1. amorphous InGaZnO4 (cooled at 3 K/ps), O atom (of those within 4 Å) whose 1s level changes most at an O vacancy (charge 0): r2SCAN with a full core hole (remark: such values missed their lab check; a learned potential made the glass; some sites include a lasting rearrangement of the glass) O K-edge XAS centroid (528–548 eV, 1 eV broadening, calibrated to the measured ZnO peak, averaged over 16 sites) 538.53 eV, minimum over 16 sites of the intensity-weighted mean energy of the O K-edge absorption in the 528–548 eV range, with 1 eV broadening and calibration to the measured ZnO peak 537.95 eV, centre of gravity of the oxygen K-edge X-ray absorption from 528 to 548 eV, with 1 eV broadening and the energy scale set by the measured ZnO peak, largest of 16 site values 539.08 eV, 1-sigma spread of the intensity-weighted mean energy of the O K-edge absorption over 16 sites 0.31 eV, spectral centroid Ec of the O K-edge absorption over 528–548 eV at 1 eV broadening, calibrated using the measured ZnO peak and averaged over the 3 sites with 2 Ga + 2 Zn coordination 538.39 eV, O K-edge NEXAFS centroid position (528 to 548 eV, broadened by 1 eV, energy axis calibrated on the experimental ZnO peak, mean of the 5 absorbing sites with a first coordination shell of 1 In, 1 Ga and 1 Zn) 538.67 eV
2. amorphous mixed oxide of indium, gallium and zinc in the atomic proportions 3:1:2, O atom (of those within 4 Å) whose 1s level changes most at an O vacancy (charge +2): r2SCAN with half a core hole (remark: such values missed their lab check; a learned potential made the glass; some sites include a lasting rearrangement of the glass) centre of gravity of the oxygen K-edge X-ray absorption from 528 to 548 eV, with 1 eV broadening and the energy scale set by the measured ZnO peak, largest of 16 site values 539.29 eV, 1-sigma spread of the intensity-weighted mean energy of the O K-edge absorption over 16 sites 0.34 eV, E_onset(defect) − E_onset(defect-free) for the O K edge of the same atom, averaged over 16 sites -0.05 eV, defect-induced shift of the O K-edge XAS onset for the same atom (lowest of 16 sites) -0.68 eV, change in onset energy of an atom's O K-edge absorption on introducing the defect, highest of 16 sites 0.65 eV, variability (1 SD) of the O K-edge absorption threshold shift across 16 sites 0.45 eV